PBEsol on r²SCAN+rVV10 geometries gives a vacuum-separated ZrO₂ (001) slab containing 6 cation layers and constructed from the monoclinic structure (space group P21/c) (with 1 adsorbed HF per face in a 27 Å² surface unit cell) (remark: not checked against measurements) a surface formation energy (mean of both faces, relative to the crystal and free HF at 0 K) of 0.13 J/m^2, an energy with respect to the bulk monoclinic (P21/c) phase and isolated HF at 0 K of 35.1 meV per cation and an energy of adsorption on the initially bare film, per HF (negative when energetically favoured) of -2.381 eV.
PBEsol on r²SCAN+rVV10 geometries gives a free-standing (112) film of 8 cation layers cut from tetragonal (P42/nmc) Hf0.5Zr0.5O2 (indexed on a 3.6 × 3.6 × 5.2 Å cell, Hf and Zr in alternate planes, with 3 NH3 taken up on each face per 37 Å² cell) (remark: not checked against measurements; it may have no barrier to the lower form; only metastable) a surface formation energy (mean of both faces, relative to the crystal and free NH3 at 0 K) of 0.36 J/m^2 and an energy with respect to the bulk monoclinic (P21/c) phase and isolated NH₃ at 0 K of 208.9 meV per cation.
one-shot HSE06 on r²SCAN+rVV10 orbitals and geometries predicts that a vacuum-separated HfO₂ (1̄11) slab containing 5 cation layers and constructed from the monoclinic structure (space group P21/c) (with 4 adsorbed H₂O per face in a 44 Å² surface unit cell) (remark: the same calculation in r2SCAN+rVV10 missed its lab check) has a surface formation energy (mean of both faces, relative to the crystal and free H2O at 0 K) of -0.30 J/m^2 and an energy of adsorption on the initially bare film, per H₂O (negative when energetically favoured) of -0.974 eV.
one-shot HSE06 on r²SCAN+rVV10 orbitals and geometries predicts that the 3-cation-layer brookite TiO₂(100) slab in vacuum (orientation given in the axes of a 9.2 × 5.4 × 5.1 Å cell, both faces clean) (remark: not checked against measurements) has a surface formation energy (mean of both faces) of 0.97 J/m^2.
one-shot HSE06 on r²SCAN+rVV10 orbitals and geometries gives a free-standing (0001) film of 7 cation layers cut from α (corundum, R-3c) Al2O3 (indexed on a 4.8 × 4.8 × 13.0 Å cell, 2×2 cell, bare) (remark: not checked against measurements) a surface formation energy (mean of both faces) of 1.75 J/m^2 and an energy relative to the bulk α (corundum, R-3c) phase of 304.1 meV per cation.